DFT results

## Mg2Zn3S4Se (Imm2)
MS1 results
remark: doubtful
hole mass (harmonic mean over directions): 0.573 m_e

## AlGa3O4F4 (P-6m2)
r2SCAN meta-GGA results
hole mass (harmonic mean over directions): 2.379 m_e
shear modulus (Hill average): 70.41 GPa
Young's modulus (Hill average): 185.9 GPa
elastic constant C11: 282.3 GPa
elastic constant C12: 184.4 GPa
elastic constant C13: 46.42 GPa

## RbSiH$_{2}$ (C2)
BEEF-vdW results
hole mass (harmonic mean over directions): 2.133 m_e

## KRb2CsH4 (#123)
HSE06 hybrid DFT results
hole mass (harmonic mean over directions): 0.798 m_e
shear modulus (Hill average): 8.55 GPa
Young's modulus (Hill average): 20.61 GPa
highest zone-centre vibration of the computed cell: 626.0 cm⁻¹
Poisson's ratio (Hill average): 0.205
longitudinal speed of sound in a polycrystal: 2.990 km/s

## Sb$_{4}$Se$_{4}$BrCl$_{3}$ (Cm)
rVV10 results
hole mass (harmonic mean over directions): 0.697 m_e
shear modulus (Hill average): 13.87 GPa
Young's modulus (Hill average): 35.64 GPa
highest zone-centre vibration of the computed cell: 220.4 cm⁻¹
energy of mixing from SbSeCl and SbSeBr in the P63mc structure: 1.052 meV/atom
Poisson's ratio (Hill average): 0.285

## Pb$_{3}$Cd$_{2}$S$_{3}$Se$_{2}$ (Imm2)
DFT (PBEsol) results
hole mass (harmonic mean over directions): 1.646 m_e

## Li$_{4}$Cs$_{2}$AsSb (Pmm2)
r2SCAN meta-GGA results
remark: doubtful
hole mass (harmonic mean over directions): 0.415 m_e

## CsLi2P (R-3m)
DFT (PBEsol) results
hole mass (harmonic mean over directions): 0.446 m_e
shear modulus (Hill average): 14.77 GPa
Young's modulus (Hill average): 36.36 GPa
elastic constant C11: 71.55 GPa
elastic constant C12: 11.18 GPa

## Be$_{3}$Ba$_{3}$AsP$_{2}$H$_{3}$ (R3)
r²SCAN+D3(BJ)-ATM results
hole mass (harmonic mean over directions): 1.928 m_e
highest zone-centre vibration of the computed cell: 1530 cm⁻¹

## Sr2PtTeO6 (C2/m)
r2SCAN meta-GGA results
remark: doubtful: two programs disagree under PBEsol
hole mass (harmonic mean over directions): 2.946 m_e

## Ba$_{3}$SrS$_{4}$ (R$\bar{3}$m)
DFT (PBEsol) results
hole mass (harmonic mean over directions): 0.546 m_e
shear modulus (Hill average): 27.49 GPa
Young's modulus (Hill average): 69.22 GPa
elastic constant C11: 81.60 GPa
elastic constant C12: 26.46 GPa

## Zn$_{3}$Se$_{2}$Te (P3m1)
r2SCAN meta-GGA results
hole mass (harmonic mean over directions): 0.272 m_e